Simulation summary

With GGA-PBE, we obtain for magnesium zinc oxide (MgZnO<sub>2</sub>) (space group #156) ([0001] axis strained uniaxially by -1.6%) an average lateral strain of 0.498 %. Calculations on Mn<sub>2</sub>FeCo intermetallic (space group #123) ([001] axis strained uniaxially by +2%) with GGA-PBEsol yield an average lateral strain of -0.772 %. Calculations on PtCo<sub>2</sub>Ni intermetallic (space group #156) ([1-100] axis strained uniaxially by -0.8%) with GGA-PBEsol yield an average lateral strain of 0.233 %. With GGA-PBEsol, we obtain for CSi<sub>2</sub> (space group #164) ([11-20] axis strained uniaxially by +0.75%) an average lateral strain of -0.101 %. Calculations on hafnium zirconium oxide (HfZrO<sub>4</sub>) (space group #115) ([001] axis strained uniaxially by -1%) with GGA-PBE yield an average lateral strain of 0.101 %. With LDA, we obtain for InTi<sub>2</sub>N MAX phase ([0001] axis strained uniaxially by +1.5%) an average lateral strain of -0.478 %. With GGA-PBEsol, we obtain for lanthanum ruthenium aluminum oxide (La<sub>2</sub>RuAlO<sub>6</sub>) (space group #148) ([0001] axis strained uniaxially by -1%) an average lateral strain of 0.324 %. With GGA-PBE, we obtain for SnSi5C6 (space group P3m1) (-1% uniaxial strain along [0001]) an average lateral strain of 0.111 %. Calculations on calcium gallium aluminum arsenide (CaGaAl<sub>2</sub>As) (space group #156) ([0001] axis strained uniaxially by -3%) with GGA-PBE yield an average lateral strain of 0.720 %. Calculations on ScIn2AlO6 (space group R3) (+1% uniaxial strain along [0001]) with GGA-PBEsol yield an average lateral strain of -0.227 %. With LDA, we obtain for Sc<sub>3</sub>In<sub>2</sub>Ga<sub>3</sub> intermetallic (space group #187) ([0001] axis strained uniaxially by -1%) an average lateral strain of 0.313 %. Calculations on Li2HfWO6 (space group R3) (-4.5% uniaxial strain along [0001]) with GGA-PBE yield an average lateral strain of 1.442 %. With rev-vdW-DF2, we obtain for WMoS2Te2 (space group P3m1) (-0.8% uniaxial strain along [1-100]) an average lateral strain of 0.165 %. Calculations on Li<sub>3</sub>ZnSn intermetallic (space group #160) ([0001] axis strained uniaxially by +2.4%) with GGA-PBE yield an average lateral strain of -0.132 %. Calculations on indium gallium aluminum arsenide (InGa<sub>2</sub>AlAs<sub>4</sub>) (space group #160) ([0001] axis strained uniaxially by -2%) with GGA-PBE yield an average lateral strain of 0.426 %. Calculations on sodium protactinium fluoride (Na<sub>3</sub>PaF<sub>8</sub>) (space group #139) ([001] axis strained uniaxially by +2.4%) with r²SCAN yield an average lateral strain of -0.394 %. With GGA-PBEsol, we obtain for cerium ruthenium platinum boride (Ce<sub>2</sub>Ru<sub>3</sub>Pt<sub>3</sub>B<sub>4</sub>) (space group #191) ([0001] axis strained uniaxially by -0.75%) an average lateral strain of 0.256 %. Calculations on Cd<sub>6</sub>Se<sub>5</sub>Te (space group #146) ([0001] axis strained uniaxially by +1%) with GGA-PBEsol yield an average lateral strain of -0.323 %. Calculations on Bi2RuFeO6 (space group R3) (+0.8% uniaxial strain along [0001]) with r²SCAN yield an average lateral strain of -0.184 %. Calculations on AgNO<sub>3</sub> (space group #161) ([0001] axis strained uniaxially by +2%) with GGA-PBEsol yield an average lateral strain of -0.633 %. With GGA-PBEsol, we obtain for TiNiSi2 (space group P4/mmm) (+1% uniaxial strain along [001]) an average lateral strain of -0.286 %. With r²SCAN, we obtain for strontium calcium titanium oxide (SrCaTi<sub>2</sub>O<sub>6</sub>) (space group #121) ([110] axis strained uniaxially by -1%) an average lateral strain of 0.242 %. With GGA-PBEsol, we obtain for Hf<sub>5</sub>C<sub>2</sub>N<sub>3</sub> (space group #139) ([001] axis strained uniaxially by -2.4%) an average lateral strain of 0.369 %. With GGA-PBE, we obtain for Nb3Mo3PtAl (space group R3) (-1% uniaxial strain along [0001]) an average lateral strain of 0.369 %. Calculations on Ni2Zn2SbAs (space group P4mm) (-0.5% uniaxial strain along [001]) with GGA-PBEsol yield an average lateral strain of 0.170 %. Calculations on Pt2CuAl (space group P4/mmm) (-1.5% uniaxial strain along [110]) with LDA yield an average lateral strain of 0.497 %. With r²SCAN, we obtain for MgAl2CGe (space group P3m1) (-2.4% uniaxial strain along [0001]) an average lateral strain of 0.464 %. With GGA-PBEsol, we obtain for NbLi<sub>2</sub>AsO<sub>6</sub> (space group #146) ([0001] axis strained uniaxially by +3%) an average lateral strain of -0.152 %. With GGA-PBE, we obtain for NiCu<sub>2</sub>Zn intermetallic (space group #123) ([001] axis strained uniaxially by +3%) an average lateral strain of -1.024 %. Calculations on Hf2Ta3C5 (space group R-3m) (+0.5% uniaxial strain along [1-100]) with GGA-PBEsol yield an average lateral strain of -0.108 %. With GGA-PBE, we obtain for gallium scandium nitride (Ga<sub>2</sub>ScN<sub>3</sub>) (space group #186) ([11-20] axis strained uniaxially by +2.4%) an average lateral strain of -0.680 %. With PBE+D3(BJ), we obtain for Ga<sub>2</sub>SeS (space group #187) ([1-100] axis strained uniaxially by -2%) an average lateral strain of 0.465 %.